First-principles data

Task: estimate the r2SCAN+rVV10 result for the reaction Ge-H* + BuSH → Ge-SBu* + H2 (BuSH = butanethiol) on Si0.5Ge0.5(100), with OH on each dimer's Si and H on its Ge, on alternate sides of the row (1.22 nm² cell) (remark: one random arrangement of the alloy).
Answer: r(S–Ge) for the bond formed, product structure 2.26 Å